{"formula": "dissociation of adsorbed N2H4 into 2 adsorbed NH2 on Mo(110) with 12.5 preadsorbed NH per nm²", "case": "slab area 1.12 × 10⁻¹⁴ cm² per cell", "xc": "RPBE//rev-vdW-DF2", "remark": "the barrier may be too high, as the path starts above the reactants' lowest state", "Ea,rev (from separately adsorbed products) [eV]": 3.44, "transition-state energy relative to the gas-phase reactant [eV]": 1.56, "change in transition-state energy from the clean surface, with both energies relative to the gas [eV]": 2.21}